Simulation summary

At the r2SCAN meta-GGA level, the 11 non-hydroxyl O atoms (those within 4 Å of the defect) at interstitial H (charge +1; as a hydroxyl; nearest metals In at 2.6 Å, In at 2.6 Å, In at 3.0 Å, Ga at 3.0 Å and Zn at 3.3 Å) in amorphous InGaZnO4 of low density (4.75 g/cm³) (remark: not checked against measurements; a learned potential made the glass; without the cell's charged background, about 0.2 eV higher per unit of positive charge) shows a mean initial-state O 1s binding-energy shift (relative to the same atoms without the defect) of 0.19 eV. According to r2SCAN-D4//ωB97X-D3(BJ), the gas-phase dissociation SnH3(NiPr2) → SnH2(NiPr2) + H (remark: not checked against measurements) has a bond dissociation energy at 0 K of 2.79 eV. According to r2SCAN+rVV10, zinc-blende-type GaN alloyed with Dy at a cation fraction of 16.7% (zero external stress, random alloy modelled by one Ga40Dy8N48 SQS) has a mean Bader charge of Ga of 1.63 e, a mean Bader charge of Dy of 1.88 e and a mean Bader charge of N of -1.67 e. At the rev-vdW-DF2 level, interstitial N in the Ru(0001) subsurface (1.7 N atoms/nm², lowest-energy site within 2.15 Å below the surface) shows a largest displacement of a host atom of 0.71 Å and a strain energy of the host lattice of 2.03 eV.